Calculated properties

Crystal	Symmetry	System	Method	Remark	Result
ordered LuIn1.5Ga1.5N4	P3m1, No. 156	-	DFT-PBEsol	-	C13 99.81 GPa; C33 256.2 GPa; C44 42.13 GPa; VRH Poisson's ratio 0.331; longitudinal sound speed in the polycrystalline material 5.419 km/s; speed of sound (shear waves, polycrystal) 2.723 km/s
PbSe2	P4_2/mnm, No. 136	-	DFT-r2SCAN	-	V/N 31 Å³ per atom
BaSrLaNbO6	Cm, No. 8	-	r2SCAN+D3(BJ)-ATM	-	average ε∞ 4.404; polarization-averaged long-wavelength refractive index 2.099
In5NP4	R3m, No. 160	under uniaxial strain of -1.5% in the [0001] direction	DFT-PBEsol	-	lowest zone-center optical phonon frequency (negative if imaginary) 35.70 1/cm
PdNi2Sn4	R-3m, No. 166	-	DFT-HSE06	-	V/N 19 Å³ per atom
Ta3Ni	P4/mmm, No. 123	-	DFT-r2SCAN	-	volumetric mass density 15.46 g/cm^3; ⟨dNN⟩ 2.739 Å; unit cell dimension a 3.240 Å; c 6.153 Å; mean distance d_avg of the 14 nearest atoms from the Ni site 2.918 Å
Ti2ZnGa5	Cmmm, No. 65	-	DFT-PBEsol	-	θD from elastic constants 445.4 K
paramontroseite VO2	-	-2% isotropic strain within the (001) plane	DFT (LDA)	-	total magnetic moment per atom 0.3 μ_B/atom
CaGaAlSe2S2	P2_1, No. 4	+0.8% isotropic strain within the (010) plane	DFT-PBEsol	doubtful	average ε∞ 5.683; polarization-averaged long-wavelength refractive index 2.384
ScPbIO6	P312, No. 149	-	WC	-	V/N 15 Å³ per atom
SnSiGe2	P3m1	at 3 GPa	DFT-r2SCAN	-	V/N 24 Å³ per atom
ordered Ba1.5Sr0.5GeSe4	Pm, No. 6	-	DFT-HSE06	doubtful: it includes the strain energy of another functional's geometry	mixing enthalpy with respect to P21/m Ba2GeSe4 and P21/m Sr2GeSe4 -3.487 meV/atom
Cd2HgBe2Te5	R3m	-	DFT-PBEsol	-	θD from elastic constants 188.4 K
Y3ZrO	Pm-3m, No. 221	-	DFT-r2SCAN	-	bulk modulus B0 77 GPa
ordered K2S0.5Se0.5	R-3m, No. 166	-	RS-DDH	-	computed bandgap energy 4.1 eV
Heusler HfRu2Sn	-	-	DFT-HSE06	doubtful	computed bandgap energy 0.4 eV